| formula | system | theory | remark | nuclear quadrupole coupling constant C_Q of ¹⁷O [MHz] |
|---|---|---|---|---|
| amorphous InGaZnO4 | O atom (bonded to 1 In and 2 Ga; 3.14 Å from the defect) at an O vacancy (charge +2; the missing O was bonded to 3 In and 1 Ga; nearest metals In at 2.2 Å, Ga at 2.4 Å, In at 2.4 Å, In at 2.6 Å and Ga at 3.4 Å) | LAK on r2SCAN geometries | such values missed their lab check; a learned potential made the glass | 3.47 |